First-principles data

| Compound | Symmetry | Method | Result |
|---|---|---|---|
| Na$_3$BiO$_3$ | I$\bar{4}$3m | r²SCAN | E$_{form}$ -1.6 eV/atom |
| YAgTe$_2$ | P$\bar{4}$2$_1$m | G0W0@r2SCAN | computed minimum direct gap minus fundamental gap from G0W0, excluding exciton binding 0.03 eV |
| Sc$_4$Sn$_3$ | I$\bar{4}$3d | r²SCAN | E$_{form}$ -0.7 eV/atom |
| brownmillerite Sr2In2O5 | Ima2 | r²SCAN | computed energy gap 1.5 eV |